Calculated properties

freestanding anatase-phase (I41/amd) TiO₂ nanosheet with (101) faces and 6 cation layers, 1 Sr_Ti and 1 V_O in a bare 2×1 cell of 39 Å², dopants in the first subsurface cation layer
functional: PBEsol on r2SCAN+rVV10 geometries
remark: not checked against measurements
solution energy (taking up rock-salt SrO and giving off rutile TiO2): 0.720 eV per Sr
change in vacuum-level offset upon doping (face nearer the dopants minus far face): 0.26 eV

a free-standing (111) film of 6 cation layers cut from polar orthorhombic (Pca21) ZrO2, polar axis c, with 1 × (OH⁻ added on the positive face and H⁺ added on the negative face), doped with 1 Sr for Zr and 1 O vacancy per 46 Å² cell, dopants in the outermost cation layer at the polarization's positive face
functional: PBEsol on r2SCAN+rVV10 geometries
remark: not checked against measurements; includes a lasting rearrangement of the host
dopant solution energy (rocksalt SrO consumed, monoclinic ZrO₂ formed): -1.708 eV per Sr

a free-standing (101) film of 6 cation layers cut from tetragonal (P42/nmc) Hf0.5Zr0.5O2, indexed on a 3.6 × 3.6 × 5.2 Å cell, Hf and Zr in alternate planes, with 2 H2O taken up on each face, doped with 1 Sr for Hf and 1 O vacancy per 45 Å² cell, dopants in the second cation layer at the face with the higher vacuum level before doping
functional: PBEsol on r2SCAN+rVV10 geometries
remark: not checked against measurements; includes a lasting rearrangement of the host
dopant solution energy (rocksalt SrO consumed, monoclinic HfO₂ formed): -0.502 eV per Sr